PBEsol on HSE06 bands+SOC run on tetragonal Si5Sn in I-4m2, uniaxially strained by +1.5% along [001] finished: hole mobility at 300 K (across the stress, on average) = 4636 cm²/(V s)